Simulation summary

CaZrAs$_{2}$ in R-3m, #166 by DFT-r2SCAN → magnitude of e²qQ/h at the Zr site 8.75 MHz, highest Zr NQR frequency 2.62 MHz, main component V$_{zz}$ of the EFG tensor at As -1.54 ×10²¹ V/m², asymmetry parameter η of the As EFG tensor 0.00, magnitude of e²qQ/h at the As site 11.6 MHz, highest As NQR frequency 5.80 MHz
C$_{16}$H$_{20}$S$_{2}$ in C222$_{1}$, #20 by r2SCAN+rVV10 → electron DOS effective mass 3.2 m_e, effective conduction band density of states (300 K) 1.4e+20 cm⁻³, energy separation between the two lowest conduction bands 0.00 eV, hole effective mass 9.3 m_e, effective hole mass for density of states calculations 8.8 m_e, valence-band effective DOS at 300 K 6.5e+20 cm⁻³